Calculated properties

Calculations on the recoil ejection of AlO from the surface of aluminum (111) (clean starting surface, added oxygen coverage 7.3 nm⁻²) (whole AlO group kicked away from the surface along its normal, ligands shared with neighbours included, 8 Al-Al, 1 Al-O and 2 O-Al surface bonds, Al 0.70 Å below the topmost atom, 0.83 nm² slab cell at 0 K) with r2SCAN yield an average Al-Al bond length to the surface before the kick of 2.86 Å, an initial length of the Al–O bond to the surface of 1.82 Å, a mean d_O-Al to the surface prior to the kick of 1.81 Å, an Al-O interatomic distance within the group, before the kick of 1.82 Å, a net charge of the group from Bader analysis before the impulse of -0.33 e and a q(Al) of the kicked atom (Bader partitioning, before recoil) of 1.40 e.